Simulation summary

Task: estimate the r²SCAN result for Cu substituting for Al at the coincidence interface of RuAl(110) with N-terminated TiN(111) (substituting on the most compressed Al site, one solute atom per 1.64 nm², matched at 13:21 surface cells, rotated by 11.3°, TiN strained by 1.7% and -1.2%) (remark: not checked against measurements; an idealized interface, with no sites tried inside the TiN).
Answer: segregation energy from substitutional solution in the RuAl bulk (negative when the solute is bound) -0.09 eV

Q: What does PBEsol give for P substituting for Al at the coincidence interface of RuAl(110) with O-terminated α-quartz SiO2(0001) (one solute atom per 1.26 nm², matched at 10:6 surface cells, rotated by 0°, SiO2 strained by 1.1% and -1%) (remark: not checked against measurements; an idealized interface, with no sites tried inside the SiO2; the partner has distorted; the interface was relaxed in a higher electronic state)?
A: The solute binding energy at the most stable site relative to a substitutional site in bulk RuAl, negative if bound is -0.32 eV.

Task: estimate the r²SCAN result for Mo_Ru at the Σ3 (111)[1-10] STGB in CsCl-type RuAl (area per solute atom of 0.62 nm²) (remark: not checked against measurements).
Answer: solute binding energy at the most stable site relative to a substitutional site in bulk RuAl, negative if bound -0.77 eV

Q: What does r²SCAN give for Al substituting for Ru at the coincidence interface of RuAl(110) with Ta-terminated WC-type TaN(0001) (substituting on the most compressed Ru site, one antisite atom per 1.51 nm², matched at 6:10 surface cells, rotated by 24.7°, TaN strained by 1.6% and -0.5%) (remark: not checked against measurements; an idealized interface, with no sites tried inside the TaN)?
A: The segregation energy from substitutional solution in the RuAl bulk (negative when the solute is bound) is 0.81 eV.